Simulation summary

| compound | symmetry | case | functional | result |
|---|---|---|---|---|
| Au1 I2 Tl1 | C2/m | -1% [001] uniaxial strain | r2SCAN | lowest optical phonon frequency at Γ (imaginary shown as negative) 26.50 cm^-1; direction-averaged optical dielectric constant 5.113; mean long-wavelength refractive index 2.261 |
| Ag3 Cu2 | Immm | - | HSE06 | ΔEf 0.1 eV/atom |